Calculated properties

* sulfur atom adsorbed on the Al/Sc termination of Al$_3$Sc(111), 1.1 S/nm², most stable site: rev-vdW-DF2 vertical position of S above the clean surface's outermost atoms 1.55 Å, d$_{min}$(S–Al) 2.35 Å, d$_{min}$(S–Sc) 2.47 Å, QTAIM charge of S -1.41 e
* S_Mo in Mo(100) (site depth 3.0 Å): rev-vdW-DF2 vertical position of S above the clean surface's outermost atoms -3.47 Å, off-site displacement of S 0.44 Å, d$_{min}$(S–Mo) 2.48 Å, QTAIM charge of S -0.92 e, maximum atomic displacement d$_{max}$ in the host 0.35 Å
* S_Ni in FM Ni(100) (site depth 3.4 Å): rev-vdW-DF2 vertical position of S above the clean surface's outermost atoms -3.61 Å, off-site displacement of S 0.21 Å, d$_{min}$(S–Ni) 2.29 Å, QTAIM charge of S -0.51 e, change in the slab's magnetic moment -1.6 μB, maximum atomic displacement d$_{max}$ in the host 0.06 Å
* S in place of one Si atom 1.9 Å below the Si-terminated PtSi(011) surface, axes b < a < c: rev-vdW-DF2 (remark: metastable, as a structure with a displaced host atom lies over 1 eV lower) vertical position of S above the clean surface's outermost atoms -1.63 Å, off-site displacement of S 0.29 Å, d$_{min}$(S–Pt) 2.40 Å, d$_{min}$(S–Si) 2.82 Å, QTAIM charge of S -0.30 e, maximum atomic displacement d$_{max}$ in the host 0.24 Å
* S substituting for one Rh atom in the outermost plane of stepped Rh(211): rev-vdW-DF2 vertical position of S above the clean surface's outermost atoms -0.23 Å, off-site displacement of S 0.29 Å, d$_{min}$(S–Rh) 2.41 Å, QTAIM charge of S -0.37 e, maximum atomic displacement d$_{max}$ in the host 0.11 Å
* substitutional S at a lattice site 4.6 Å below the stepped Ir(211) surface: rev-vdW-DF2 vertical position of S above the clean surface's outermost atoms -5.07 Å, off-site displacement of S 0.54 Å, d$_{min}$(S–Ir) 2.35 Å, QTAIM charge of S -0.13 e, maximum atomic displacement d$_{max}$ in the host 0.07 Å
* S_Al in RhAl(110) (top surface layer, Al/Rh-terminated), S does not stay on-site when relaxed: rev-vdW-DF2 vertical position of S above the clean surface's outermost atoms 0.90 Å, off-site displacement of S 1.33 Å, d$_{min}$(S–Al) 2.32 Å, d$_{min}$(S–Rh) 2.40 Å, QTAIM charge of S -0.75 e, maximum atomic displacement d$_{max}$ in the host 0.12 Å
* single substitutional S impurity in the surface plane of Pd(100), S does not stay on-site when relaxed: rev-vdW-DF2 vertical position of S above the clean surface's outermost atoms 0.60 Å, off-site displacement of S 1.92 Å, d$_{min}$(S–Pd) 2.24 Å, QTAIM charge of S -0.15 e, maximum atomic displacement d$_{max}$ in the host 0.23 Å